Computed values

1. ScInS3 (Cmc2_1, orthorhombic), 2D form, 2 layers: HSE06+D3 theoretical E_gap 3.0 eV
2. MgSb2F8 (C2/m): N12-SX theoretical E_gap 6.3 eV
3. Pd6ZnIn5 (C2/m, monoclinic): LDA theoretical E_gap 0.0 eV
4. Sc8PdCu2(110) slab (C2/m, monoclinic), 13.4 Å film: HSE06 theoretical E_gap 0.0 eV
5. Cd4ZnS4Te(11-20) slab (R3m, rhombohedral), 6.2 Å film: r2SCAN+D3(BJ) theoretical E_gap 2.1 eV
6. Sc6Te3S2 (C2, monoclinic): HSEsol+SOC theoretical E_gap 0.0 eV
7. Ba3Cu2Si4 (C2/m), (110) surface, 7.7 Å film: WC theoretical E_gap 0.0 eV
8. Au3O4 (P21/c): HSEsol theoretical E_gap 0.0 eV
9. Ga2Ge2TeS (P2/m, monoclinic): PBEsol+D3(BJ) (remark: doubtful: the gap is so narrow that the bands may be crossed or inverted) theoretical E_gap 0.1 eV
10. NaCaP(110) slab (F-43m, cubic), 4.7 Å film: HSE06 theoretical E_gap 1.8 eV
11. Cs2BiF6(111) slab (Fm-3m, cubic), 10.7 Å film: HSEsol theoretical E_gap 0.0 eV
12. Ti2V3Si4 (P21/c): LDA theoretical E_gap 0.0 eV